## SrIrGa5 (P4/mmm)
r²SCAN results
ε1 at 633 nm: -11
imaginary dielectric function ε2(633 nm): 20

## LuCu2 (Imma)
r²SCAN results
ε1 at 633 nm: -16
imaginary dielectric function ε2(633 nm): 14

## Sc₉Mg₅Ni₄ (No. 123)
r²SCAN results
ε1 at 633 nm: -0.79
imaginary dielectric function ε2(633 nm): 14

## SrCaFeO4 (I4mm)
r2SCAN+U results
ε1 at 633 nm: 4.8
imaginary dielectric function ε2(633 nm): 1.2

## La₂Ni₃GaSi₄ (No. 115)
r²SCAN results
ε1 at 633 nm: 2.8
imaginary dielectric function ε2(633 nm): 17

## YNiGaGe₂ (No. 65)
r²SCAN results
ε1 at 633 nm: 8.2
imaginary dielectric function ε2(633 nm): 19

## Ru₂AlAs (No. 123)
r²SCAN results
ε1 at 633 nm: 8.7
imaginary dielectric function ε2(633 nm): 20

## Ba2PdPt4Sn3 (P-4m2)
r²SCAN results
ε1 at 633 nm: -2.2
imaginary dielectric function ε2(633 nm): 15

## Co2GaGe (P4/mmm)
r²SCAN results
ε1 at 633 nm: 6.0
imaginary dielectric function ε2(633 nm): 15

## YPtAsO (No. 129)
r²SCAN results
ε1 at 633 nm: 4.3
imaginary dielectric function ε2(633 nm): 1.2

## Pd₃Zn₂In₂ (No. 12)
r²SCAN results
ε1 at 633 nm: -8.4
imaginary dielectric function ε2(633 nm): 8.4

## Ag₁₅In₄Sb (No. 123)
r²SCAN results
ε1 at 633 nm: -19
imaginary dielectric function ε2(633 nm): 8.6